First-principles data

formula  space group  case  theory  remark  result
Ca$_{3}$SiO$_{5}$ (tricalcium silicate)  P6$_{3}$mc, No. 186  neutral oxygen vacancy (V$_{\mathrm{O}}$) (site 3 of 3), 36-atom cell, from the pure elements  DFT (PBEsol)  -  defect formation enthalpy ΔH$_{f}$ 5.86 eV
CuInSn$_{2}$  P4/mmm, No. 123  (110) slab, 9.1 Å film  HSEsol  doubtful  mean density of states in a window of roughly ±0.2 eV centred on E$_{F}$ 0.344 states/eV per atom
IrPtGe  F-43m  Pd substituting for Pt, 1 in 8  DFT (r2SCAN)  -  length of lattice vector a 5.768 Å; mean dopant-site bond length (CN = 4) 2.495 Å; lattice volume change on a per-atom basis -0.060 %
Sc$_{10}$Sn$_{3}$Sb$_{3}$  P31m, No. 157  -  mBEEF  -  mean density of states in a window of roughly ±0.4 eV centred on E$_{F}$ 0.759 states/eV per atom